Calculated properties

| Crystal | System | Method | Remark | Standard deviation over sites of the vertical level above valence band (charge 0 to +1) [eV] |
|---|---|---|---|---|
| amorphous Al2SiO5 | Cr on Al's site | hybrid DFT (HSE06) | this method missed its lab check; a learned potential made the glass; HSE06 spreads holes too much in silica; often inside a band | 0.37 |